Calculated properties

Within LC-ωPBE-D3(BJ)/SMD//B3LYP-D4 with no outer waters, the aqueous conversion of [Cu(C5HF6O2)(H2O)2] (distorted tetrahedral, singlet, ligand bound by 2 carbonyl O) to [Cu(C5HF6O2)(H2O)] (T-shaped, singlet, ligand bound by 2 carbonyl O) (balanced by liquid water; ligand, in any protonation state: hexafluoroacetylacetonate) (remark: not checked against measurements) is found to have a standard Gibbs free energy change at 25 °C of -9.9 kJ mol⁻¹.